zincblende AlN with 4.17% In cation substitution, 0 GPa, Al46In2N48 quasirandom supercell, single configuration / r2SCAN+rVV10 / ECN of Al 4.0 / average bond length of Al 1.893 angstrom / ECN of In 4.0 / average bond length of In 2.104 angstrom / ECN of N 3.9 / average bond length of N 1.897 angstrom
magnesium and tantalum co-doped AlN, hexagonal BN-like polymorph with planarity enforced, 25% and 12.5% of cation sites respectively, in-plane lattice fixed to that of wurtzite (0001) at -2% biaxial strain, one Al30Mg12Ta6N48 special quasirandom structure / r2SCAN+rVV10 / ECN of Al 3.4 / average bond length of Al 1.810 angstrom / ECN of Ta 3.9 / average bond length of Ta 1.923 angstrom / ECN of Mg 3.5 / average bond length of Mg 1.929 angstrom
rock salt Al0.75Sc0.25N with Be on 12.5% of the cation sites and compensating vacancies on 4.17% of the N sites, stress-free, one quasi-random Al30Sc12Be6N46 cell / r2SCAN+rVV10 / ECN of Al 5.5 / average bond length of Al 2.034 angstrom / ECN of Sc 5.7 / average bond length of Sc 2.157 angstrom / ECN of Be 3.0 / average bond length of Be 1.716 angstrom
wurtzite-type AlN with magnesium substituted on 16.7% and tantalum on 8.33% of the cation sites, (0001) thin film under 0% biaxial strain, one quasirandom Al36Mg8Ta4N48 supercell / r2SCAN+rVV10 / ECN of Al 3.9 / average bond length of Al 1.894 angstrom / ECN of Mg 3.9 / average bond length of Mg 2.046 angstrom / ECN of Ta 3.9 / average bond length of Ta 1.943 angstrom
wurtzite Al0.75Sc0.25N with Si on 4.17% of the cation sites and C on 4.17% of the anion sites, stress-free, one quasi-random Al34Sc12Si2C2N46 cell / r2SCAN+rVV10 / ECN of Al 4.0 / average bond length of Al 1.905 angstrom / ECN of Sc 4.0 / average bond length of Sc 2.075 angstrom / ECN of Si 4.0 / average bond length of Si 1.816 angstrom
Sc-substituted AlN in the layered hexagonal phase, kept flat, with Sc at 16.7% cation-site occupancy, in-plane lattice fixed to that of wurtzite (0001) at -1% biaxial strain, one Al40Sc8N48 special quasirandom structure / r2SCAN+rVV10 / ECN of Al 3.3 / average bond length of Al 1.811 angstrom / ECN of Sc 4.2 / average bond length of Sc 2.008 angstrom / ECN of N 3.3 / average bond length of N 1.832 angstrom
NaCl-type AlN with 16.7% Zn and 16.7% Si substitution on the cation sublattice, 0 GPa, Al32Zn8Si8N48 quasirandom supercell, single configuration / r2SCAN+rVV10 / ECN of Al 5.9 / average bond length of Al 2.024 angstrom / ECN of Si 5.8 / average bond length of Si 1.928 angstrom / ECN of Zn 5.9 / average bond length of Zn 2.114 angstrom
wurtzite-type AlN with zinc substituted on 16.7% and vanadium on 8.33% of the cation sites, 0 GPa, Al36Zn8V4N48 quasirandom supercell, single configuration / r2SCAN+rVV10 / ECN of Al 3.9 / average bond length of Al 1.887 angstrom / ECN of Zn 3.9 / average bond length of Zn 2.011 angstrom / ECN of V 3.9 / average bond length of V 1.819 angstrom
polar orthorhombic (Pca21) HfO2 with Al on 6.25% of the cation sites and compensating vacancies on 1.56% of the O sites, clamped to the polar phase's (001) plane at -1% biaxial strain, in its own lowest orientation, one quasi-random Hf30Al2O63 cell / r2SCAN+rVV10 / ECN of Al 5.2 / average bond length of Al 1.912 angstrom / ECN of Hf 6.6 / average bond length of Hf 2.118 angstrom / ECN of O 3.3 / average bond length of O 2.102 angstrom
h-AlN (layers fixed flat) with 25% Y on the cation sublattice in fully substituted c-axis columns, σ = 0, Al36Y12N48 supercell / r2SCAN+rVV10 / ECN of Al 3.8 / average bond length of Al 1.951 angstrom / ECN of Y 4.9 / average bond length of Y 2.228 angstrom / ECN of N 3.8 / average bond length of N 1.999 angstrom
rock salt Al0.67Sc0.33N with Ca on 4.17% of the cation sites and O on 4.17% of the anion sites, stress-free, one quasi-random Al30Sc16Ca2N46O2 cell / r2SCAN+rVV10 / ECN of Al 5.7 / average bond length of Al 2.071 angstrom / ECN of Sc 5.9 / average bond length of Sc 2.170 angstrom / ECN of Ca 5.9 / average bond length of Ca 2.244 angstrom
columnar-ordered La-substituted wurtzite AlN (La on 25% of cation sites, filled columns parallel to the c axis), σ = 0, Al36La12N48 supercell / r2SCAN+rVV10 / ECN of Al 3.9 / average bond length of Al 1.919 angstrom / ECN of La 4.3 / average bond length of La 2.401 angstrom / ECN of N 3.2 / average bond length of N 1.933 angstrom
wurtzite AlN with Li on 4.17% of the cation sites and Si on 8.33% of the cation sites, stress-free, one quasi-random Al42Si4Li2N48 cell / r2SCAN+rVV10 / ECN of Al 3.9 / average bond length of Al 1.884 angstrom / ECN of Si 4.0 / average bond length of Si 1.770 angstrom / ECN of Li 3.8 / average bond length of Li 1.997 angstrom
zincblende Al0.83Sc0.17N with 2.08% Lu cation substitution, 0 GPa, Al39Sc8LuN48 quasirandom supercell, single configuration / r2SCAN+rVV10 / ECN of Al 4.0 / average bond length of Al 1.903 angstrom / ECN of Sc 4.0 / average bond length of Sc 2.062 angstrom / ECN of Lu 4.0 / average bond length of Lu 2.130 angstrom
AlN in the flat-layer P6_3/mmc-type hexagonal structure (planarity imposed), cation sites 12.5% occupied by Si and 4.17% vacant for charge neutrality, 0 GPa, Al40Si6N48 quasirandom supercell, single configuration / r2SCAN+rVV10 / ECN of Al 4.6 / average bond length of Al 1.933 angstrom / ECN of Si 4.2 / average bond length of Si 1.812 angstrom / ECN of N 4.3 / average bond length of N 1.914 angstrom
Al-substituted Ga0.75Sc0.25N in the layered hexagonal phase, kept flat, with Al at 50% cation-site occupancy, 0 GPa, Al24Sc12Ga12N48 quasirandom supercell, single configuration / r2SCAN+rVV10 / ECN of Al 4.5 / average bond length of Al 1.963 angstrom / ECN of Ga 4.4 / average bond length of Ga 2.005 angstrom / ECN of Sc 4.8 / average bond length of Sc 2.112 angstrom
zincblende Al0.75Sc0.25N with 8.33% Y cation substitution, 0 GPa, Al32Sc12Y4N48 quasirandom supercell, single configuration / r2SCAN+rVV10 / ECN of Al 4.0 / average bond length of Al 1.916 angstrom / ECN of Sc 4.0 / average bond length of Sc 2.074 angstrom / ECN of Y 4.0 / average bond length of Y 2.204 angstrom
wurtzite-type AlN with magnesium substituted on 25% and zirconium on 25% of the cation sites, 0 GPa, Al24Mg12Zr12N48 quasirandom supercell, single configuration / r2SCAN+rVV10 / ECN of Al 3.9 / average bond length of Al 1.906 angstrom / ECN of Mg 3.9 / average bond length of Mg 2.079 angstrom / ECN of Zr 4.0 / average bond length of Zr 2.073 angstrom
wurtzite Al0.67Sc0.33N with Gd on 4.17% of the cation sites, stress-free, one quasi-random Al30Sc16Gd2N48 cell / r2SCAN+rVV10 / ECN of Al 4.0 / average bond length of Al 1.911 angstrom / ECN of Sc 4.0 / average bond length of Sc 2.080 angstrom / ECN of Gd 4.1 / average bond length of Gd 2.244 angstrom
La-substituted Al0.67Sc0.33N in the layered hexagonal phase, kept flat, with La at 4.17% cation-site occupancy, 0 GPa, Al30Sc16La2N48 quasirandom supercell, single configuration / r2SCAN+rVV10 / ECN of Al 4.3 / average bond length of Al 1.976 angstrom / ECN of Sc 4.8 / average bond length of Sc 2.121 angstrom / ECN of La 4.9 / average bond length of La 2.323 angstrom
rock salt Al0.67Sc0.33N with compensating vacancies on 2.08% of the cation sites and compensating vacancies on 2.08% of the N sites, 0 GPa, Al31Sc16N47 quasirandom supercell, single configuration / r2SCAN+rVV10 / ECN of Al 5.5 / average bond length of Al 2.050 angstrom / ECN of Sc 5.8 / average bond length of Sc 2.166 angstrom / ECN of N 5.6 / average bond length of N 2.085 angstrom
Al0.67Sc0.33N:As (wurtzite, 2.08% of anion sites substituted), 0 GPa, Al32Sc16N47As quasirandom supercell, single configuration / r2SCAN+rVV10 / ECN of Al 3.9 / average bond length of Al 1.908 angstrom / ECN of Sc 4.0 / average bond length of Sc 2.086 angstrom / ECN of N 3.8 / average bond length of N 1.948 angstrom
wz-AlN with O impurities on 6.25% of anion lattice sites, compensated by vacancies on 2.08% of cation lattice sites, (0001) thin film biaxially strained by +2%, Al47N45O3 simulation cell / r2SCAN+rVV10 / ECN of Al 4.0 / average bond length of Al 1.901 angstrom / ECN of N 4.0 / average bond length of N 1.905 angstrom / ECN of O 3.0 / average bond length of O 1.830 angstrom
rock salt Al0.67Sc0.33N with Be on 2.08% of the cation sites and O on 2.08% of the anion sites, stress-free, one quasi-random Al31Sc16BeN47O cell / r2SCAN+rVV10 / ECN of Al 5.8 / average bond length of Al 2.064 angstrom / ECN of Sc 5.9 / average bond length of Sc 2.160 angstrom / ECN of Be 3.0 / average bond length of Be 1.773 angstrom
Be/O co-substituted zinc-blende AlN with cation-site Be and anion-site O fractions of 4.17% and 4.17% respectively, 0 GPa, Al46Be2N46O2 quasirandom supercell, single configuration / r2SCAN+rVV10 / ECN of Al 4.0 / average bond length of Al 1.885 angstrom / ECN of Be 3.0 / average bond length of Be 1.726 angstrom / ECN of N 4.0 / average bond length of N 1.879 angstrom
wurtzite-type AlN with magnesium substituted on 25% and silicon on 25% of the cation sites, 0 GPa, Al24Mg12Si12N48 quasirandom supercell, single configuration / r2SCAN+rVV10 / ECN of Al 3.9 / average bond length of Al 1.885 angstrom / ECN of Mg 3.9 / average bond length of Mg 2.035 angstrom / ECN of Si 3.7 / average bond length of Si 1.758 angstrom
Sc-substituted AlN in the layered hexagonal phase, kept flat, with Sc at 25% cation-site occupancy, in-plane lattice fixed to that of wurtzite (0001) at -1% biaxial strain, one Al36Sc12N48 special quasirandom structure / r2SCAN+rVV10 / ECN of Al 3.4 / average bond length of Al 1.820 angstrom / ECN of Sc 4.2 / average bond length of Sc 2.019 angstrom / ECN of N 3.4 / average bond length of N 1.856 angstrom
wurtzite AlN with Mg on 12.5% of the cation sites and compensating vacancies on 4.17% of the N sites, stress-free, one quasi-random Al42Mg6N46 cell / r2SCAN+rVV10 / ECN of Al 3.9 / average bond length of Al 1.889 angstrom / ECN of Mg 3.2 / average bond length of Mg 1.994 angstrom / ECN of N 3.9 / average bond length of N 1.897 angstrom
wurtzite AlN with 41.7% Cr on the cation sublattice, 0 GPa, Al28Cr20N48 quasirandom supercell, single configuration / r2SCAN+rVV10 (remark: an electronic state is unsure) / ECN of Al 4.0 / average bond length of Al 1.887 angstrom / ECN of Cr 4.0 / average bond length of Cr 1.957 angstrom / ECN of N 3.9 / average bond length of N 1.912 angstrom
polar Pca2₁ ZrO2 with cation-site Al and anion-site F fractions of 6.25% and 3.12% respectively, 0 GPa, Zr30Al2O62F2 quasirandom supercell, single configuration / r2SCAN+rVV10 / ECN of Al 5.0 / average bond length of Al 1.903 angstrom / ECN of Zr 6.6 / average bond length of Zr 2.137 angstrom / ECN of O 3.3 / average bond length of O 2.120 angstrom
Ga-substituted Al0.75Sc0.25N in the layered hexagonal phase, kept flat, with Ga at 16.7% cation-site occupancy, in-plane lattice fixed to that of wurtzite (0001) at 0% biaxial strain, one Al28Sc12Ga8N48 special quasirandom structure / r2SCAN+rVV10 / ECN of Al 3.4 / average bond length of Al 1.840 angstrom / ECN of Ga 3.3 / average bond length of Ga 1.865 angstrom / ECN of Sc 4.3 / average bond length of Sc 2.037 angstrom
cubic rocksalt (B1) AlN with 8.33% yttrium substitution on the cation sublattice, 0 GPa, Al44Y4N48 quasirandom supercell, single configuration / r2SCAN+rVV10 / ECN of Al 5.8 / average bond length of Al 2.040 angstrom / ECN of Y 6.0 / average bond length of Y 2.232 angstrom / ECN of N 5.7 / average bond length of N 2.050 angstrom